OH-terminated α-cristobalite SiO2(101) bearing 4.9 single Si–OH groups per square nanometer, C atom (bonded to 2 H and 2 C; one of 2 alike) of intact adsorbed Mg(EtCp)2, adsorption density 0.61 nm⁻² / PBEsol ΔSCF on r2SCAN+rVV10 geometries (remark: not checked against measurements) / core-level C 1s binding-energy shift (relative to C bonded to 2 H and 2 C in gaseous Mg(EtCp)2) -0.93 eV